At the PBEsol level, Mg4NbPN6 in Cm, #8 shows a transverse speed of sound in a polycrystal of 4.228 km/s and an elastic Debye temperature of 613.5 K.